{"compound": "MgHfO3", "space_group": "R3c", "method": "r2SCAN0", "total magnetic moment per atom [Bohr magnetons per atom]": 0.00}